First-principles data

beta-Cu3Ti / DFT-HSE06 / volume per atom: 12.9 Å³ per atom